First-principles data

| Compound | Method | net magnetic moment μ [μB per atom] |
|---|---|---|
| double perovskite Cs₂AgAsBr₆ | r²SCAN | 0.0 |